Computed values

According to r2SCAN, SnHf15Ge16 in Cm, #8 has a net magnetic moment of 0.00 μB/atom.
Experimentally, FeB (Pnma) has a density of 6.75 g/cm³. At the r2SCAN level, beta-iron monoboride in Pnma, #62 shows a density of 6.81 g/cm³, an energy above competing phases of 20 meV/atom and a states at Fermi level of 0.42 per eV per atom.
According to HSE06+D3, TeS in P3_221, #154 has a theoretical least direct gap of 1.36 eV, a theoretical band gap with spin-orbit coupling of 1.03 eV, a density of 5.02 g/cm³ and an energy above competing phases of 62 meV/atom.
At the HSE06 level, Nb2Ba2TeO10 in Pbca, #61 shows a theoretical band gap of 4.95 eV.
According to r2SCAN, ZnAuRh in Pmma, #51 has a density of 13.59 g/cm³, an energy above competing phases of 74 meV/atom, a cohesive energy of 3.64 eV/atom and a states at Fermi level of 0.44 per eV per atom.
At the r2SCAN level, BiCmV6O18 in P1, #1 shows a formation energy of -2.51 eV/atom.
According to r2SCAN, CuSbTe in P1 has a net magnetic moment of 0.00 μB/atom.
At the r2SCAN level, In2Pt3 in P6_3/mmc, #194 shows a density of 14.35 g/cm³, an energy above competing phases of -34 meV/atom, a cohesive energy of 4.95 eV/atom and a states at Fermi level of 0.14 per eV per atom.
At the r2SCAN level, AlZn2CuZrHf in Cm, #8 shows a net magnetic moment of 0.34 μB/atom.
At the r2SCAN level, the (10-13) surface of PtTl in P6/mmm shows a surface energy of 0.70 J/m2.
According to HSEsol, Sn3TiCs12Te12 in P1, #1 has a net magnetic moment of 0.00 μB/atom.
According to HSE06, SrCa3N2F2 in Pmmn has a theoretical least direct gap of 2.73 eV, a theoretical band gap with spin-orbit coupling of 2.73 eV, a density of 3.37 g/cm³ and an energy above competing phases of 15 meV/atom.
According to r2SCAN+rVV10, the (0001) facet of lanthanum monoxide (LaO) in P-3m1, #164 has a surface energy of 0.90 J/m2.
According to r2SCAN+rVV10, AgC2O2(100) surface in P2_1/c, #14 has a surface energy of 0.33 J/m2.
According to r2SCAN, W3Ti2N5 in Amm2, #38 has a shear modulus of 253 GPa and a Young's modulus of 617 GPa.
According to HSE06, GdHfW3N71 in P1, #1 has a theoretical band gap of 1.59 eV.
At the r2SCAN level, WNaO3(100) surface in Pnma, #62 shows a work function of 3.63 eV.
According to r2SCAN, Sc4C2SBr in P-6m2 has a bulk modulus of 106 GPa.
According to HSE06, Sc2V5O8 in Immm has a theoretical least direct gap of 2.64 eV, a density of 4.90 g/cm³ and an energy above competing phases of 70 meV/atom.
At the r2SCAN level, AlMn4B4(010) surface in Immm, #71 shows a work function of 4.10 eV.
At the RPBE level, Ga2Rh2CaLi2(0001) surface in R-3m, #166 (slab: large) (remark: relaxed again to a volume 8% larger than its try's) shows an adsorption energy of H by RPBE of -0.15 eV, an adsorption energy of CH3 by RPBE of 1.20 eV and an adsorption energy of H less that of CH3 by RPBE of -1.34 eV.
According to r2SCAN+U, V2NiCa2O9 in P2_1/m, #11 has a net magnetic moment of 0.00 μB/atom.
At the r2SCAN+U level, delafossite copper aluminum dioxide in R-3m, #166 shows a formation energy of -2.38 eV/atom.
At the r2SCAN level, Zr2N2Po in P2_1/m, #11 (no spin) shows a volume of 19.1 Å³/atom.
At the HSE06 level, Nb3BiK12O16 in R3m, #160 shows a theoretical least direct gap of 3.57 eV.
According to r2SCAN, Os2CoRe in Pmmn, #59 has a volume of 13.3 Å³/atom.
At the r2SCAN level, GdNaRb2H6 in Fm-3m, #225 shows a volume of 18.8 Å³/atom.
According to r2SCAN, beryllium orthophosphate (Be3(PO4)2) in R3, #146 has a hole self-trapping energy of 1.00 eV, a depth of the self-trapped hole's level of 2.50 eV and a depth of the level of a hole self-trapped on O of 2.50 eV.
According to r2SCAN, CuBa10B5N12(110) surface in P4/mmm, #123 has a surface energy of 0.74 J/m2.
According to r2SCAN+rVV10, ThLa2(001) surface in I4/mmm, #139 has a work function of 2.97 eV.
According to the study of a defect (r2SCAN, against HSE06's band edges, with one trapped carrier's self-interaction removed), Li at the Zn position in GaZn3AgS5 in P1, #1 has a dopant's formation energy in mid-gap of -0.17 eV.
According to HSE06, high-temperature lanthanum orthoborate has a theoretical least direct gap of 6.55 eV.